First-principles data

| Formula | Case | Method | Refractive index n at 420 nm (below the direct band gap) | Birefringence at 420 nm (if below the direct band gap) |
|---|---|---|---|---|
| monoclinic Y2O3 | gap: HSE06, wavelength: 420, thickness: 500 | r²SCAN with independent particles and HSE06's gap, at 420 nm | 2.01 | 0.044 |